With r2SCAN+rVV10, we obtain for the etch step (*O)2(*S)SiF + H(g) → (*O)(*S)SiF• + *OH (H• breaking the Si-O back bond, from the O side; S in place of one of the site's O neighbours) on OH-terminated α-cristobalite SiO2(101) (4.9 single silanols/nm²) (1.63 nm² cell) a O-H distance at the transition state (a bond that the reaction forms) of 1.20 Å, a Si-O distance at the transition state (a bond that the reaction breaks) of 1.77 Å and a lower bound on the transition state's imaginary frequency of 1263 cm-1. With r2SCAN+rVV10, we obtain for the etch step *OH + *OH → *O + H2O(g) (H2O forming from OH and a neighbouring OH; once the site has reacted with 2 HBr) on bare MgO(100) (1.41 nm² cell) (remark: the saddle covers only a later part of the step) a O-H distance at the transition state (a bond that the reaction forms) of 1.28 Å, a O-H distance at the transition state (a bond that the reaction breaks) of 1.12 Å, a O-Mg distance at the transition state (a bond that the reaction breaks, shortest of 5) of 2.04 Å and a O-Mg distance at the transition state (a bond that the reaction breaks, longest of 5) of 4.09 Å. Calculations on the reaction HCOOH → O2CH* + H* (by O-H scission) on Mo(110) (clean surface) (1.12 nm² cell) with r2SCAN+rVV10 yield a O-H distance at the transition state (a bond that the reaction breaks) of 1.27 Å and a lower bound on the transition state's imaginary frequency of 1377 cm-1. Calculations on the reaction Hhfac → hfac* + H* (by O-H scission; Hhfac = hexafluoroacetylacetone (enol)) on bare W(110) (1.13 nm² cell) with r2SCAN+rVV10 yield a O-H distance at the transition state (a bond that the reaction breaks) of 1.18 Å, a lower bound on the transition state's imaginary frequency of 1466 cm-1 and a zero-point correction to the transition-state energy (relative to the separated reactants) of -0.24 eV.